PBE+D3(BJ) gives Sb substituting for Se (site 2 of 3) in W2SSe3 (space group P3m1) (1 in 12) a lattice constant a of 3.262 Å, a lattice constant c of 12.62 Å, a mean distance from the doped site to its 3 nearest neighbours of 2.757 Å and a change in volume per atom of 0.846 %.

r2SCAN gives Ta$_{4}$CN$_{2}$ (space group I4/mmm) a lattice constant a of 4.411 Å and a lattice constant c of 8.639 Å.

PBE predicts that Ti3Se4 (space group P63/m) has a lattice constant a of 9.927 Å and a lattice constant c of 3.568 Å.

PBE predicts that Sr$_{2}$CuO$_{4}$ (space group I4/mmm) has a lattice constant a of 3.902 Å and a lattice constant c of 12.33 Å. When it is measured, a = 3.795, c = 12.507 Å (oxygen content 4-δ).

r2SCAN gives Ca$_{3}$S$_{2}$Se (space group P$\bar{6}$m2) a lattice constant a of 4.035 Å, a lattice constant c of 10.38 Å, a density of 2.988 g/cm³, a mean distance to the nearest neighbour of 2.876 Å and a shortest distance between two atoms of 2.850 Å.

PBE gives Ta$_{4}$WC$_{5}$ (space group I4/m) a lattice constant a of 7.046 Å, a lattice constant c of 4.453 Å, a density of 14.54 g/cm³, a mean distance to the nearest neighbour of 2.210 Å and a shortest distance between two atoms of 2.205 Å.

PBE gives Nb (space group Im-3m) a lattice constant a of 3.306 Å, a density of 8.538 g/cm³, a mean distance to the nearest neighbour of 2.863 Å and a mean distance from Nb to its 8 nearest neighbours of 2.863 Å. Experimentally, Nb (Im-3m) has a = 3.301 Å (cubic) and a density of 8.57 g/cm³ (cubic, 298 K).

r2SCAN gives ordered TiSi$_{0.5}$Ge$_{0.5}$ (space group C2/m) a lattice constant a of 5.756 Å, a lattice constant b of 7.529 Å, a lattice constant c of 2.875 Å and a β of the conventional cell of 101.2 °.

PBEsol predicts that the point defect O$_{\mathrm{P}}$ (next to 3 Al and 1 Ga) in ordered Ga$_{0.5}$Al$_{0.5}$P (space group P3m1) (1 out of 18) has a lattice constant a of 3.801 Å, a lattice constant c of 6.345 Å, a mean distance from the doped site to its 4 nearest neighbours of 2.187 Å and a change in volume per atom of -2.256 %.

PBE predicts that Sc$_{5}$InN$_{6}$ (space group C2/m) has a lattice constant a of 5.577 Å, a lattice constant b of 9.654 Å, a lattice constant c of 5.575 Å, a density of 4.974 g/cm³, a mean distance to the nearest neighbour of 2.225 Å and a β of the conventional cell of 109.5 °.

r2SCAN predicts that the point defect Au$_{\mathrm{Ba}}$ in cubic barium metastannate (Au doping level: 12.5%) has a lattice constant a of 4.131 Å and a change in volume per atom of -0.319 %.

PBEsol predicts that WMo$_{5}$ (space group P4/mmm) has a lattice constant a of 3.134 Å, a lattice constant c of 9.415 Å, a density of 11.91 g/cm³, a mean distance to the nearest neighbour of 2.714 Å and a mean distance from W to its 8 nearest neighbours of 2.719 Å.